At the r2SCAN level, Sc2N (P63mc) shows a Re ε_r at 633 nm wavelength of 0.66 and an imaginary dielectric function ε_2(633 nm) of 5.1. According to r²SCAN+rVV10, Gd4Po3S4 (C2/m) has a Gd-projected spin moment magnitude from a calculation with spin-orbit coupling of 6.94 μB. According to r2SCAN, ZnMnCr4Se8 (F-43m) has a CBM effective mass of 0.70 m_0. According to r2SCAN, Sc2Rh6C (Fm-3m) has a plasma frequency ω_p of 5.11 eV, a Fermi-surface rms average of v_F of 5.02 ×10⁵ m/s and a product of resistivity and mean free path of 9.76 ×10⁻¹⁶ Ω m². According to r2SCAN, neodymium(III) arsenate (P21/c) has a bulk/shear modulus ratio of 2.16, a longitudinal speed of sound of 5.63 km/s, a transverse acoustic velocity of 3.01 km/s, an average sound speed v_avg of 3.37 km/s, a Debye temp. of 423 K and a κ_min of 1.2 W/m-K. At the r2SCAN level, MgGa2TiO6 (R3) shows a B_0 of 205 GPa. According to HSE06, Na2NiSi4O10 (P-1) has a calculated band gap of 4.83 eV. According to r²SCAN+rVV10, C24H32N2O4 (P-1) has a number of electrons in occupied 2p states per N atom of 3.5 and an occupied N 2p band centre relative to the VBM of -4.11 eV. At the r2SCAN level, LiPt3B (P-62m) shows a 5d-projected local density of states at the Fermi level per eV per platinum atom of 0.39 and a 2p-projected local density of states at the Fermi level per eV per boron atom of 0.17. According to r2SCAN, Nb4GaC2N (P-6m2) has a number of electrons in occupied 2p states per C atom of 3.2, an E_F-referenced center of mass of the occupied C 2p partial DOS of -5.06 eV, a number of electrons in occupied 2p states per N atom of 4.1 and an E_F-referenced center of mass of the occupied N 2p partial DOS of -5.11 eV. According to r²SCAN+rVV10, BaYCuTeS2 (Cmcm) has a density of states effective mass for electrons of 0.90 m_0, an effective density of states in the conduction band at 300 K of 2.2e+19 per cm³, an energy separation between the two lowest conduction bands of 0.39 eV, a valence-band hole effective mass of 0.56 m_0, a DOS effective mass m*_DOS (holes) of 0.99 m_0 and an effective density of states for holes at T = 300 K of 2.5e+19 per cm³. According to r2SCAN, CeOsGe3 (I4mm) has a number of electrons in occupied 4s states per Ge atom of 1.4, an E_F-referenced center of mass of the occupied Ge 4s partial DOS of -8.65 eV, a number of electrons in occupied 4p states per Ge atom of 2.6 and an E_F-referenced center of mass of the occupied Ge 4p partial DOS of -3.38 eV. At the r2SCAN level, Cs2Np2(PO4)F7 (P21/c) shows a CBM effective mass of 18.00 m_0. According to r²SCAN+U, MgZrV2O6 (P1) has a B_0 of 187 GPa. At the r²SCAN+U level, Mg30MnVO32 (P4/mmm) shows a mean net atomic charge of Mg from Bader analysis of 1.74 e, a mean net atomic charge of Mn from Bader analysis of 1.46 e, a mean net atomic charge of V from Bader analysis of 1.45 e and a mean net atomic charge of O from Bader analysis of -1.73 e. At the r²SCAN+U level, Ni15Ti4O24 (P-3m1) shows a number of electrons in occupied 3d states per Ni atom of 8.2, an occupied Ni 3d band centre relative to the VBM of -2.69 eV, a number of electrons in occupied 3d states per Ti atom of 2.0, an occupied Ti 3d band centre relative to the VBM of -3.43 eV, a number of electrons in occupied 2p states per O atom of 5.1 and an occupied O 2p band centre relative to the VBM of -3.23 eV. According to HSE06, Fr3Ca2I2Br5 (I4/mmm) has a calculated band gap of 5.08 eV. According to r²SCAN+U, CdMn2(P2O7)2 (P-1) has a number of electrons in occupied 2p states per O atom of 5.1 and an occupied O 2p band centre relative to the VBM of -3.50 eV. At the r2SCAN level, BiSc6S3 (P21/m) shows a V/N of 20.8 Å³/atom. At the r2SCAN level, Ca5Mg4In (P4/mmm) shows an optical reflectivity R at 450 nm of 57 %, an optical reflectivity R at 550 nm of 59 %, an optical reflectivity R at 633 nm of 62 % and an optical reflectivity R at 650 nm of 63 %. At the r2SCAN level, HfNb2Cr8Al (R3m) shows an interband ε_2 at 0.5 eV of 71, an interband ε_2 at 0.75 eV of 55, an interband ε_2 at 1 eV of 45, an interband ε_2 at 1.25 eV of 43, an interband ε_2 at 1.5 eV of 41 and an interband ε_2 at 2 eV of 42. At the r2SCAN level, La3CrS6 (Pnnm) shows a number of electrons in occupied 5d states per La atom of 1.8, a number of electrons in occupied 4f states per La atom of 0.2, an occupied La 4f band centre relative to the VBM of -1.87 eV, a number of electrons in occupied 3d states per Cr atom of 4.6, an occupied Cr 3d band centre relative to the VBM of -2.14 eV and a number of electrons in occupied 3p states per S atom of 4.7. At the r2SCAN level, BaAu2In (R-3m) shows a number of electrons in occupied 5p states per Ba atom of 6.0, an E_F-referenced center of mass of the occupied Ba 5p partial DOS of -14.02 eV, a number of electrons in occupied 5d states per Au atom of 9.7, an E_F-referenced center of mass of the occupied Au 5d partial DOS of -4.64 eV, a number of electrons in occupied 5s states per In atom of 1.5 and an E_F-referenced center of mass of the occupied In 5s partial DOS of -5.78 eV. At the r²SCAN+rVV10 level, Sr11Cd6Sb12 (C2/m) shows a B_0 of 39 GPa.